Computed values

We ran a mean-field microkinetic model on RPBE//rev-vdW-DF2 (worse than guessing on published processes) on thermal ALD of Ir on Ir(111) from Ir(EtCp)(cod), then CH3CH2I, then H2 (doses: 10 Pa for 2 s then 100 Pa for 10 s then 100 Pa for 10 s, with 5 s purges, cod: 1,5-cyclooctadiene) (remark: this model missed its lab check; the model has no sink for the precursor's carbon, so any that stays limits growth; no growth of Ir, with solid C favoured; that may be false, as this functional puts deposition too far uphill) and found that its net Ir loading per cycle at T = 200 °C is 0.00 atoms/nm², its net Ir loading per cycle at T = 300 °C is 0.00 atoms/nm² and its net Ir loading per cycle at T = 400 °C is 0.00 atoms/nm².